DFT results

According to PBEsol + Landauer transport, O at the 22° (10 -9 -1 7)/(5 -11 6 7) asymmetric GB in hcp Ru (lowest configuration found in the search, areal density 6.75 solute atoms/nm²) (remark: the same calculation in r2SCAN missed its lab check on pure metals' clean boundaries) has an excess specific resistance relative to the clean boundary of 0.235 fΩ m², a resistance-area product of 0.903 fΩ m², a mean probability of electron backscattering into the (10 -9 -1 7) grain for incidence from that grain of 58.3 %, a mean probability of electron backscattering into the (5 -11 6 7) grain for incidence from that grain of 59.3 % and an area-normalized Landauer conductance of 0.6513 ×10¹⁵ S/m². According to r²SCAN, an In atom (bonded to 5 O; 3.52 Å from the defect) at an O vacancy holding one H (charge -1; as H on metal; the missing O was bonded to 3 In; nearest metals In at 1.5 Å, In at 2.2 Å, Ga at 2.5 Å, In at 2.7 Å and In at 3.5 Å) in amorphous phase of In-Ga-Zn-O with 3:1:2 cation stoichiometry (remark: not checked against measurements; a learned potential made the glass; it may ionize in a larger cell; metals trap two of the electrons, and in HSE06 such forms are almost never as stable as charge +1; includes a lasting rearrangement of the glass; without the cell's charged background, about 0.2 eV higher per unit of positive charge; with the core hole its sign may differ) has an initial-state ΔBE(In 1s) vs. the In mean in the defect-free film of -0.06 eV and an initial-state indium 1s core-electron binding energy minus that of the same atom without the defect of -0.09 eV. At the rev-vdW-DF2//r²SCAN+rVV10 level, bis(ethylcyclopentadienyl)ruthenium adsorbed on a full inhibitor layer of hexamethyldisilazane (bound by SiMe3(NHSiMe3) → Si2C6H18N* + ½ H2; 1.7 per nm²) on bare TiN(100) (1.78 nm² cell) (remark: not checked against measurements; its electronic state is in doubt) shows a molecular adsorption energy, E(surface + molecule) − E(surface) − E(molecule) of -0.89 eV. According to HSE06 on r²SCAN geometries, an O atom (bonded to 2 In and 1 Zn at 1.92 to 2.08 Å) in low-density amorphous structure of InGaZnO4 at 5.53 grams per cubic centimetre (melt-quench model no. 4, without defects) (remark: such values missed their lab check; a learned potential made the glass) has a ¹⁷O QCC (C_Q) of -4.89 MHz. According to r²SCAN+rVV10, a substrate-free HfO2 film with a thickness of 6 cation layers, cut parallel to the (101) plane of the polar Pca21 crystal (P ∥ c, 3 H2O(ads) per face and 1 H⁺ transferred (+ face → − face) per 36 Å² cell) (remark: not checked against measurements) has an effective coordination number (ECoN) of cation layer 1 from the positive polar face of 6.1, an effective coordination number (ECoN) of cation layer 2 from the positive polar face of 7.0, an effective coordination number (ECoN) of cation layer 3 from the positive polar face of 6.8, an effective coordination number (ECoN) of cation layer 4 from the positive polar face of 6.8, an effective coordination number (ECoN) of cation layer 5 from the positive polar face of 6.9 and an effective coordination number (ECoN) of cation layer 6 from the positive polar face of 6.5. At the PBEsol at r²SCAN's lattice level, the C-P pair (C_Si–P_Si) in α-quartz SiO2 in P3221, #154 (q = +1, point group C1) shows a ⟨d(C–O)⟩ over 3 O neighbors of the defect C of 1.286 Å and a d_min(P–O) at the defect of 1.474 Å. At the scalar-relativistic r²SCAN level, a free pair of neutral nitrogen and iron atoms (best candidate found for the electronic ground state) shows a splitting between the two lowest-energy electron configurations found (R = 0.125 Å) of 0.74 eV, a splitting between the two lowest-energy electron configurations found (R = 0.15 Å) of 0.55 eV, a splitting between the two lowest-energy electron configurations found (R = 0.2 Å) of 0.12 eV, a splitting between the two lowest-energy electron configurations found (R = 0.25 Å) of 0.37 eV, a splitting between the two lowest-energy electron configurations found (R = 0.3 Å) of 0.23 eV and a splitting between the two lowest-energy electron configurations found (R = 0.35 Å) of 0.03 eV. At the r²SCAN level, shandite-type Ni3Sn2S2 (r2SCAN-relaxed structure) shows a ρλ along the a axis at constant λ of 16.4 ×10⁻¹⁶ Ω m², a ρ₀λ product along c (constant mean free path approximation) of 31.8 ×10⁻¹⁶ Ω m² and a ρ×λ figure of merit (constant mean free path, from the isotropic average of the conductivity tensor) of 19.5 ×10⁻¹⁶ Ω m². According to HSE06-D3//r²SCAN+rVV10, MeOH adsorbed on β-Si3N4(0001) with 6.0 NH2 and 6.0 NH per nm² (molecular adsorbate, areal density 0.67 nm⁻²) (remark: not checked against measurements) has an adsorbate binding energy Eb (more negative = stronger binding) of -0.51 eV. At the LAK level, Zr5Pb3Si in P63/mcm (r2SCAN structure) shows a Fermi velocity averaged over the Fermi surface of 3.45 ×10⁵ m/s. At the ωB97M-V/SMD//B3LYP-D4 with no outer waters level, [VCl(OH)2(H2O)3](aq) (S = 1 state in an octahedral environment) shows a HOMO eigenvalue of -8.832 eV, a LUMO level (possibly a diffuse orbital) of 0.541 eV, a continuum solvation free energy ΔG_solv of -175.4 kJ/mol and an electric dipole moment of 12.39 D. At the r²SCAN+rVV10 level, a surface Ti atom (bonded to 8 Si, and to N of the adsorbate; 0.1 Å above the adsorbate-free surface's top heavy atom) beside intact adsorbed HNMe2 on clean C54-TiSi2(001) slab (θ = 0.64 nm⁻²) (remark: the thin slab distorts; the surface is metastable, as it has a lower form) shows a minimum Ti–Si bond length of 2.59 Å, a largest bond length d(Ti–Si) of 2.92 Å and a Ti–N(ads) bond length of 2.29 Å.